{"formula": "rock-salt SnTe", "sg": "Fm-3m", "case": "-3% biaxial strain in the (001) plane", "xc": "DFT (PBEsol)", "lowest zone-center optical phonon frequency (negative if imaginary) [cm^-1]": 40.76}
{"formula": "SnZn4SiO8", "sg": "I-4, no. 82", "xc": "DFT (PBEsol)", "lowest zone-center optical phonon frequency (negative if imaginary) [cm^-1]": 78.25}
{"formula": "PtS2", "sg": "P-3m1", "xc": "GFN1-xTB (tight binding)", "lowest zone-center optical phonon frequency (negative if imaginary) [cm^-1]": -203.7}
{"formula": "intermetallic GaZn", "sg": "P-6m2, no. 187", "xc": "DFT (PBEsol)", "lowest zone-center optical phonon frequency (negative if imaginary) [cm^-1]": 41.51}
{"formula": "Mo2Se3Te", "sg": "P3m1", "case": "-0.75% biaxial strain in the (0001) plane", "xc": "PBE+D3(BJ)", "lowest zone-center optical phonon frequency (negative if imaginary) [cm^-1]": 30.86}
{"formula": "L10 FeNi", "case": "+2% (001) biaxial strain", "xc": "SevenNet-l3i5 (machine-learned potential)", "lowest zone-center optical phonon frequency (negative if imaginary) [cm^-1]": 191.8}
{"formula": "HgMg2SeTe2", "sg": "P3m1, no. 156", "xc": "SevenNet-0 (machine-learned potential)", "lowest zone-center optical phonon frequency (negative if imaginary) [cm^-1]": 30.07}
{"formula": "B11 AgZr", "xc": "MACE-MPA-0 (machine-learned potential)", "remark": "doubtful: it relaxed to a cell whose proportions differ from the given one's by over 8%", "lowest zone-center optical phonon frequency (negative if imaginary) [cm^-1]": 117.1}
{"formula": "Hf3Nb3SnSb", "sg": "R3", "xc": "PET-OMat-S (machine-learned potential)", "lowest zone-center optical phonon frequency (negative if imaginary) [cm^-1]": 77.05}
{"formula": "lithium indium oxide LiInO2", "sg": "I41/amd, no. 141", "case": "+1.5% (001) biaxial strain", "xc": "DFT (PBEsol)", "lowest zone-center optical phonon frequency (negative if imaginary) [cm^-1]": 137.9, "direction-averaged optical dielectric constant": 4.488, "static refractive index n(0) averaged over directions": 2.119, "refractive index difference ne − no": -0.026}
{"formula": "Zn2Cd2S3Se", "sg": "Pmm2, no. 25", "xc": "Stillinger-Weber (force field)", "lowest zone-center optical phonon frequency (negative if imaginary) [cm^-1]": 71.09}
{"formula": "lithium aluminum sulfide LiAl5S8", "sg": "F-43m, no. 216", "xc": "AM05", "lowest zone-center optical phonon frequency (negative if imaginary) [cm^-1]": 120.6}